Simulation summary

AlBi2Se2BrCl4 [P-1], (001) surface, terminated by a half layer of Cl, with Al, 2 Cl, a half layer of Cl and Se beneath, from the bulk band edges by r²SCAN+rVV10 => ionisation energy 7.73 eV
AlGaInSb3 [Imm2], (001) surface, In-terminated, with Sb and Al beneath, from the bulk band edges by HSE06 => ionisation energy 4.15 eV